DFT results

Calculations on the Mg_i defect in gallium aluminum antimonide (GaAlSb2) (P-4m2) (atomically ordered alloy, growth limit most favourable to defect formation, magnesium chemical potential of -0.54 eV measured from the element) with r²SCAN+rVV10 with HSE06 band edges (remark: a lower state may be missing; the guest may have taken a host atom's site; not checked against measurements) yield a charge-state 0 formation energy (EF at the VB maximum) of 1.52 eV and a formation energy for EF in the middle of the band gap of 1.52 eV.
Calculations on the Ta_i defect in Al7BN8 (Cm) (atomically ordered alloy, growth limit most favourable to defect formation, tantalum chemical potential of -0.86 eV measured from the element) with r²SCAN with HSE06 band edges (remark: a lower state may be missing; the guest may have taken a host atom's site; the host itself is unstable; the chemical potentials are unsure; not checked against measurements) yield a charge-state +2 formation energy (EF at the VB maximum) of -0.59 eV.